Computed values

[r²SCAN] thallium(III) fluoride (TlF₃) [Pnma, orthorhombic], (010) surface plane, 3.5 Å film: E_surf = 0.31 J/m2
[r²SCAN] (100)-oriented BaLi₂GeO₄ surface [I4̄2m, tetragonal], 13.4 Å film: E_surf = 0.88 J/m2
[r²SCAN] TiFe3Al2 [P4/mmm], (110) surface, 12.2 Å film (remark: doubtful: it includes the strain energy of another functional's geometry): E_surf = 2.00 J/m2
[SevenNet-0 (machine-learned potential)] URuB4 [Cmmm], (010) surface, 14.0 Å film: E_surf = 1.93 J/m2